* [Ca(C2H7O7P2)(H2O)5]+ (solvent: water), pentagonal bipyramidal, singlet, ligand bound by 2 phosphoryl O, protonated at alcohol O and phosphoryl O ×3; ligand, in any protonation state: 1-hydroxyethane-1,1-diphosphonate: B3LYP-D4/C-PCM with 12 explicit outer waters average distance from calcium to the bound phosphoryl oxygen 2.362 angstrom, average calcium–water bond length 2.458 angstrom, count of donated hydrogen bonds to outer-sphere water 12, number of hydrogen bonds accepted from outer-sphere water molecules 5